Compound & Symmetry & Functional & Remark & Result \\
\hline
cubic HgYAuGa & No. 216 & WC & doubtful & mean Fermi speed 8.544 10⁵ m/s \\
monoclinic In2Ge2ScGaTe6 & No. 5 & WC & doubtful: it includes the strain energy of another functional's geometry & formation energy per atom -0.37 eV per atom \\
tetragonal KCdAs & No. 129 & PBEsol & without LO-TO splitting & top zone-centre optical mode 176 cm⁻¹ \\
HfNb2CN2 & Immm & PBEsol & - & bulk modulus K 297 GPa \\